formula	symmetry	theory	remark	magnetic moment [μB per atom]
CaCr₄C₄	#87	revTPSS	-	0.24
CeNbO4	I41/a	DFT (r2SCAN)	the magnetic order is undecided	0.17